Calculations on Ba2GeTe2Se2 [P2_1/m] with r²SCAN+rVV10 yield an enthalpy of formation of -1.45 eV atom⁻¹. With r²SCAN+rVV10, we obtain for Fm-3m Cu(111) on P63/mcm Nb5N6(0001) a W_sep of 2.34 J/m^2, a shortest distance across the interface of 2.73 Å and a work function difference (Cu minus Nb5N6) of 1.26 eV. Calculations on cubic KCl(100)/anti-PbCl2-type Cs2S(001) with r²SCAN+rVV10 yield a W_sep of 0.271 J/m^2, a shortest distance across the interface of 3.19 Å and an interfacial dipole shift of 0.482 eV. With r²SCAN+rVV10, we obtain for R-3m PtCoO2(0001) on Fd-3m MgIn2S4(100) (remark: this method failed a lab check: work of separation) a W_sep of 3.04 J/m^2. With r2SCAN meta-GGA, we obtain for In in Cu at 700 K a GB segregation free energy of -0.553 eV, a minimum segregation energy of -0.925 eV and a solute misfit volume of 9.81 Å³. Calculations on rutile RuO2(110)/orthorhombic Ag3AsS4(010) with r²SCAN+rVV10 (remark: this method failed a lab check: work of separation) yield a W_sep of 0.971 J/m^2. With r²SCAN+rVV10 with HSE06 band edges, we obtain for hexagonal NbAu2(10-10) on top of cubic LaAlO3(110) (remark: this method failed a lab check: a barrier's change between two metals on one substrate) a ΦBn of 0.532 eV and a ΦBp of 4.34 eV. Calculations on cubic GaAs(110) covered by cubic NaF(100) with r²SCAN+rVV10 with HSE06 band edges yield a valence-band edge of NaF above that of GaAs of -4.95 eV and a conduction-band edge of NaF above that of GaAs of 2.58 eV. With r²SCAN+rVV10, we obtain for tetragonal Cu2ZnSiTe4(110)/orthorhombic TlI(010) a W_sep of 0.344 J/m^2, a shortest distance across the interface of 2.51 Å and an interfacial dipole shift of 0.889 eV. With r²SCAN+rVV10, we obtain for CuAu(101) bonded to TiN(001) a W_sep of 1.72 J/m^2, a work of adhesion Wad (at most 2γ_metal) of 1.72 J/m^2, a contact angle of 77.3 ° and an interfacial distance of 2.62 Å. Calculations on Fm-3m Cs2TeCl6(100) on Pbca HfO2(010) with r²SCAN+rVV10 with HSE06 band edges yield a valence-band edge of Cs2TeCl6 above that of HfO2 of -0.0159 eV and a conduction-band edge of Cs2TeCl6 above that of HfO2 of -2.84 eV. Calculations on R-3m Sr2NI(10-14) on F-43m InP(110) with r²SCAN+rVV10 with HSE06 band edges yield a valence-band edge of Sr2NI above that of InP of -0.267 eV and a conduction-band edge of Sr2NI above that of InP of 1.15 eV.